DFT results

Calculations on GaIn3Sb4 [Cm] with DFT (PBE) yield a shortest Sb nearest-neighbour distance of 2.701 Å and a longest Sb–X distance (X = first-shell neighbor) of 2.897 Å.
Calculations on Mn2Cu2AsSb [P2_1/m] with DFT (PBE) yield a shortest Sb nearest-neighbour distance of 2.676 Å and a longest Sb–X distance (X = first-shell neighbor) of 2.936 Å.